Computed values

α-cristobalite SiO2(101) with 4.9 single silanols per nm², band of the Hf-O stretch of OH bonded to Hf (mixed with the bend of OH bonded to Hf; one mode per cell) at the reacting site before the step O-HfCl(OH)2* + H2O → O-Hf(OH)3* + HCl (earlier: HfCl4 binds at O-H and loses Cl as HCl, then H2O replaces the grafted group's Cl with OH, releasing HCl (twice)), 1.6 nm² cell by rev-vdW-DF2 (remark: such values missed their lab check in r2SCAN+rVV10) => ω_harm 621 cm^-1
clean Ni(111), band of the symmetric Mo-O stretch of O bonded to Mo and Ni (one mode per cell) at the reacting site after the step MoO2Cl2 → MoO2Cl* + Cl*, 0.8 nm² per periodic cell by rev-vdW-DF2 (remark: such values missed their lab check in r2SCAN+rVV10; the product may have lower forms) => ω_harm 815 cm^-1
clean Ir(111), band of the rock of CH3 bonded to Si (mixed with the antisymmetric Si-C stretch of CH3 bonded to Si; the 2nd highest in wavenumber of 3 such; 2 modes per cell) at the reacting site after the step SiHMe3 → SiMe3* + H*, 1.0 nm² per periodic cell by r2SCAN+rVV10 (remark: such values missed their lab check in r2SCAN+rVV10; the product may have lower forms) => intensity-weighted band centre (harmonic) 729 cm^-1
amorphous InGaZnO4 with a surface OH density of 6.9 nm⁻², band of the Si-O stretch of O bonded to Ga and Si (one mode per cell) at the reacting site before the step O-H* + O-Si(SiCl3)Cl2* → (O)2Si(SiCl3)Cl* + HCl (earlier: Si2Cl6 binds at O-H and loses Cl as HCl; SiCl3 = trichlorosilyl), 1.2 nm² per periodic cell by rev-vdW-DF2 (remark: such values missed their lab check in r2SCAN+rVV10; one small patch, and a learned potential made the glass) => ω_harm 1001 cm^-1
Ge, oxygen at an interstitial site neighboring arsenic on a lattice site, at the measured lattice, charge +1, C1 symmetry, local vibrational mode: the 2nd highest of 2 by RPBE => harmonic wavenumber for a supercell of 64 lattice sites with single-k-point sampling 428 cm^-1
hydroxylated monoclinic HfO2(-111), with 2.3 terminal OH and 2.3 bridging OH per nm², band of the bend of OH bonded to Hf (one mode per cell) at the reacting site after the step O-H* + RuCp2 → O-Ru(C5H5)* + CpH, 1.3 nm² cell by rev-vdW-DF2 (remark: such values missed their lab check in r2SCAN+rVV10; the product may have lower forms) => ω_harm 708 cm^-1
clean Ru(0001), band of the bend of CH bonded to two C and Ru (the 5th highest in wavenumber of 6 such; one mode per cell) at the reacting site before the step C5H5* → C5H4* + H* (earlier: Cp is adsorbed alone), 1.0 nm² per periodic cell by DFT (PBEsol) (remark: such values missed their lab check in r2SCAN+rVV10) => ω_harm 858 cm^-1
clean Si(001)-2×1, band of the Si-H stretch of SiH bonded to three Si (one mode per cell) at the reacting site after the step SiH3Cl(g) → SiH2Cl* + H* (at neighbouring atoms of two dimers in one row (bare Si and bare Ge)), 2.4 nm² cell by r2SCAN+rVV10 (remark: the product may have lower forms) => ω_harm 2152 cm^-1, anharmonic wavenumber estimated from a Morse potential 2071 cm^-1, ω_harm (D in place of H) 1548 cm^-1